[PBEsol] ordered Cd0.75Zn0.25Se (Amm2, no. 38): ΔE_f = -0.58 eV/atom
[rVV10] ordered HgBr0.75Cl0.75I0.5 (Fmm2, no. 42): ΔE_f = -0.64 eV/atom
[LDA] TiV5C3 (R3) (remark: doubtful: it includes the strain energy of another functional's geometry): ΔE_f = -0.52 eV/atom
[HSE06] Ca2Rh3Al (R-3m, no. 166) (remark: doubtful: it includes the strain energy of another functional's geometry): ΔE_f = -0.71 eV/atom
[optB88-vdW] Zn3InAlSe6 (R3, no. 146): ΔE_f = -0.73 eV/atom
[PBEsol] CdSnBiSb (I2_12_12_1, no. 24): ΔE_f = 0.06 eV/atom
[r2SCAN] Ba3ZrSn2O9 (P-3m1, no. 164): ΔE_f = -2.86 eV/atom
[rev-vdW-DF2] Ga4Al3As7 (R3m) (remark: doubtful: it includes the strain energy of another functional's geometry): ΔE_f = -0.39 eV/atom
[SevenNet-l3i5 (machine-learned potential)] Pb5Sn3 (R3m, no. 160): ΔE_f = 0.15 eV/atom
[PBEsol] W5TiN6 (P-6m2): ΔE_f = -0.58 eV/atom
[PBEsol] Cd2SnSSe2 (P3m1, no. 156): ΔE_f = -0.41 eV/atom
[vdW-DF2] HgSbO2I (P21/m): ΔE_f = -0.95 eV/atom
[r2SCAN+D3(BJ)-ATM] LiTaF6 (lithium hexafluorotantalate) (Fm-3m, no. 225): ΔE_f = -3.48 eV/atom
[LDA] Mg7Ga (Fm-3m): ΔE_f = -0.03 eV/atom
[r2SCAN-L] MgInZr8Cu2 (I4/mmm, no. 139) (remark: doubtful: it includes the strain energy of another functional's geometry): ΔE_f = -0.14 eV/atom
[RPA@r2SCAN] TiRu2Ni (P4/mmm): ΔE_f = -0.27 eV/atom
[OFR2] SrPbFeNbO6 (F-43m, no. 216) (remark: not the ground state): ΔE_f = -2.23 eV/atom
[PET-OMat-S (machine-learned potential)] RbBeBr2Cl (Cmc2_1, no. 36) (remark: doubtful: it relaxed to a cell whose proportions differ from the given one's by over 8%): ΔE_f = -1.62 eV/atom
[HSE06] TaZrN2 (Pmc2_1, no. 26) (remark: doubtful: it includes the strain energy of another functional's geometry): ΔE_f = -1.09 eV/atom
[AM05] Y2PdSn3 (Cm, no. 8) (remark: doubtful: it includes the strain energy of another functional's geometry): ΔE_f = -0.74 eV/atom
[PET-OMAD-S (machine-learned potential)] HgAl2Se2 (R-3m, no. 166) (remark: doubtful: it relaxed to a cell whose proportions differ from the given one's by over 8%): ΔE_f = -0.48 eV/atom
[rev-vdW-DF2] YIrSi3 (I4mm, no. 107): ΔE_f = -0.73 eV/atom
[MS-B86bl] Cd2Si2As3N (C2) (remark: doubtful: it includes the strain energy of another functional's geometry): ΔE_f = -0.10 eV/atom
[LDA] LaAsO3 (R3m): ΔE_f = -2.58 eV/atom
[PET-MAD-S 1.6 (machine-learned potential)] YGaF6 (R-3, no. 148): ΔE_f = -3.67 eV/atom
[HSE06] ordered MgS0.25Te0.75 (Pmn2_1, no. 31): ΔE_f = -1.16 eV/atom
[HSE06] TaMoGa (I4mm, no. 107): ΔE_f = -0.25 eV/atom
[r2SCAN] HgMoO4 (mercuric molybdate) (C2/c, no. 15): ΔE_f = -1.58 eV/atom
[PET-OMat-S+D3(BJ) (machine-learned potential)] InGaSSe2 (R3m, no. 160): ΔE_f = -0.61 eV/atom
[LDA] Mg2Rh (I4/mcm) (remark: doubtful: it includes the strain energy of another functional's geometry): ΔE_f = -0.36 eV/atom
[MS2] CdAl2S4 (cadmium aluminum sulfide) (P-42m, no. 111): ΔE_f = -1.06 eV/atom
[SevenNet-0+D3(BJ) (machine-learned potential)] K2NaLuF6 (I4/m, no. 87): ΔE_f = -3.42 eV/atom